Computed values

Within PBEsol, Pt_Pd in monoclinic SrCa₂YPd (space group P2/m) (substituted fraction x = 1/6) is found to have a D(E) averaged from about 0.4 eV below to about 0.4 eV above E_F of 0.857 states/eV per atom.
The (010) surface of WP2 (space group C2/m) (6.3 Å film) was studied in optB88-vdW, where its D(E) averaged from about 0.2 eV below to about 0.2 eV above E_F equals 0.580 states/eV per atom.